Crystal	Symmetry	Case	Method	Remark	Result
InAl2PAs2	#156	Sn on the Al site (SnAl) (site 4 of 4), 1 in 16	DFT (LDA)	doubtful	net μ_spin per cell 0.462 μB; maximum spin magnetic moment on a single atom 0.096 μB
K2NiF4-type dicalcium silicate	#139	Cu on the Ca site (CuCa), 1 in 10	r2SCAN+D3(BJ)-ATM	-	net μ_spin per cell 1 μB; maximum spin magnetic moment on a single atom 0.585 μB
Sr3CaO4	Pm-3m	P substituting for O (next to 2 Ca and 4 Sr), 1 in 16	DFT (PBEsol)	-	net μ_spin per cell 1 μB; maximum spin magnetic moment on a single atom 0.526 μB
HgRhF6	#148	Au on the Hg site (AuHg), 1 in 4	hybrid DFT (HSE06)	-	net μ_spin per cell 5 μB; maximum spin magnetic moment on a single atom 0.900 μB
SrY2O4	Cmcm	Na substituting for Sr, 16.7% Na	DFT (PBEsol)	-	net μ_spin per cell 0.976 μB; maximum spin magnetic moment on a single atom 0.091 μB
Ba2MgSeO6	#225	neutral Mg vacancy (VMg), 40-atom cell	BLYP	doubtful: the moment doesn't fit the electron count, so bands are partly filled on this k-mesh	net μ_spin per cell 0.706 μB; maximum spin magnetic moment on a single atom 0.042 μB
monoclinic lanthanum tantalate	-	K on the La site (KLa), 1 in 4	DFT (r2SCAN)	-	net μ_spin per cell 2 μB; maximum spin magnetic moment on a single atom 0.628 μB
ordered Li2MnBr3.5Cl0.5	#44	far pair	TPSS	-	net μ_spin per cell 20 μB; maximum spin magnetic moment on a single atom 4.475 μB
CsNiC2N2Cl	#139	Cu on the Ni site (CuNi) (next to 4 C), 1 in 4	DFT (PBEsol)	doubtful	net μ_spin per cell 3.002 μB
ordered Sn0.25Ge0.25Si0.5O2	#3	Bi on the Sn site (BiSn), 1 in 4	DFT (r2SCAN)	-	net μ_spin per cell 1 μB; maximum spin magnetic moment on a single atom 0.181 μB
PbCdOCl2	#14	neutral Cl vacancy (VCl) (2-fold site), 40-atom cell	DFT (PBEsol)	-	net μ_spin per cell 1 μB; maximum spin magnetic moment on a single atom 0.086 μB
ScGa3Al2N6	#146	neutral Ga self-interstitial (Ga_i), 48-atom cell	SCAN+rVV10	-	net μ_spin per cell 0.925 μB; maximum spin magnetic moment on a single atom 0.193 μB
β-aluminum titanate	#63	Sn on the Al site (SnAl), 1 in 12	r2SCAN-L	doubtful	net μ_spin per cell 1 μB
perovskite YGaO3	Pnma	Cd substituting for Y, 1 in 8	DFT (LDA)	-	net μ_spin per cell 0.956 μB; maximum spin magnetic moment on a single atom 0.137 μB
ZnSiPAs	#24	Ge on the As site (GeAs), 1 in 8	DFT (LDA)	doubtful	net μ_spin per cell 0.159 μB; maximum spin magnetic moment on a single atom 0.065 μB
TiMnPd14	#123	neutral interstitial C (C_i), 32-atom cell	DFT (PBEsol)	doubtful	net μ_spin per cell 8.752 μB